## Heusler Co2MnSi (Fm-3m), (110) facet, film thickness 7.9 Å
r2SCAN meta-GGA results
density of states within about 0.2 eV of the Fermi level: 0.467 states/eV per atom
spin polarisation near the Fermi level: 27.74 %
largest spin moment on one atom: 3.595 μB